| Crystal | Symmetry | Case | Method | Heat-carrier mean free path (median) [nm] | Median phonon group velocity (heat-carrying modes) [km s⁻¹] | Median τph (heat carriers) [ps] |
|---|---|---|---|---|---|---|
| AgGaGeSe4 | I-4 | at 600 K | r2SCAN+rVV10 | 24 | 1.6 | 12 |
| open-framework Si (Si24) | - | for T = 300 K | r2SCAN meta-GGA | 470 | 4.4 | 95 |
| rhodonite (MnSiO3) | P-1 | for T = 300 K | r2SCAN+U | 16 | 2.8 | 4.3 |
| TaPtGa | F-43m | at 600 K | r2SCAN meta-GGA | 39 | 2.2 | 14 |
| CrSb2S6 | C2/m | at 300 K | r2SCAN+rVV10 | 54 | 2.7 | 17 |
| TiP2S6 | Fdd2 | for T = 600 K | r2SCAN meta-GGA | 14 | 2.1 | 6.9 |
| Ti7TaC8 | Fm-3m | for T = 300 K | r2SCAN meta-GGA | 93 | 4.7 | 19 |
| LaYO2(O2) | Cm | at 600 K | r2SCAN meta-GGA | 14 | 3.1 | 4.4 |
| Al5C3N | P63/mmc | at 300 K | r2SCAN meta-GGA | 29 | 5.4 | 5.6 |
| ordered W0.875Mo0.125Se2 | P-6m2 | for T = 300 K | r2SCAN+rVV10 | 180 | 2.7 | 57 |
| calcite LuBO3 | R-3c | for T = 300 K | r2SCAN meta-GGA | 53 | 2.7 | 17 |
| ScVSbO6 | C2/c | for T = 300 K | r2SCAN+U | 41 | 3.6 | 8.2 |
| CuZnRhF6 | P42nm | for T = 300 K | r2SCAN meta-GGA | 14 | 2.2 | 5.0 |
| ZrPtSn | F-43m | at 300 K | r2SCAN meta-GGA | 62 | 2.2 | 25 |
| NaSmSe2 | R-3m | for T = 300 K | r2SCAN+rVV10 | 19 | 1.8 | 11 |
| ilmenite CdTiO3 | R-3 | at 600 K | r2SCAN meta-GGA | 22 | 3.3 | 6.2 |